First-principles data

According to PET-OMAD-S (machine-learned potential), In6GaP6Sb [R3m, no. 160] has a bulk modulus of 60 GPa.

According to r²SCAN, Mn2Co3Si [P63/mmc] (on the lattice of Ti2Co3Si) has a bulk modulus of 161 GPa.

At the MACE-MPA-0 (machine-learned potential) level, Ni4GeSi3 [P4mm] shows a bulk modulus of 174 GPa.

At the GFN1-xTB (tight binding) level, Ga4P3Bi [I-42m, no. 121] shows a bulk modulus of 57 GPa.

At the r²SCAN level, Rb2TlBr3 [Immm] (on the lattice of K2TlBr3) shows a bulk modulus of 24 GPa.

According to r²SCAN, Ti5Pt [C2/m, no. 12] has a bulk modulus of 138 GPa.

According to PET-OMat-S (machine-learned potential), Na2MnS2 [Ibam, no. 72] (remark: not the ground state) has a bulk modulus of 29 GPa.

At the MACE-MPA-0 (machine-learned potential) level, Fe7Mn3 [P3m1, no. 156] shows a bulk modulus of 221 GPa.

At the PET-OMat-S (machine-learned potential) level, MgVRh2 [Fm-3m] shows a bulk modulus of 175 GPa.

At the PET-MAD-S 1.6 (machine-learned potential) level, CaCu2SiSe3Te [Amm2, no. 38] (Cm ordering, 41% unlike pairs) shows a bulk modulus of 54 GPa.

At the r²SCAN level, Ce4Pt3GeIn2 [Amm2, no. 38] shows a bulk modulus of 97 GPa.

At the SevenNet-l3i5+D3(BJ) (machine-learned potential) level, CaHgAs [C2/m] shows a bulk modulus of 47 GPa.

According to PET-MAD-S 1.6+D3(BJ) (machine-learned potential), ordered Mg0.25Cd0.75Po [P-43m, no. 215] has a bulk modulus of 37 GPa.

According to PET-OMat-S (machine-learned potential), CuIn4 [I41/a] has a bulk modulus of 31 GPa.

At the r²SCAN level, C15 ZrCr2 shows a bulk modulus of 192 GPa. Experiment gives it a bulk modulus of 162 GPa (C15).

According to PET-MAD-S 1.6 (machine-learned potential), SrGeCl6 [R-3m, no. 166] has a bulk modulus of 15 GPa.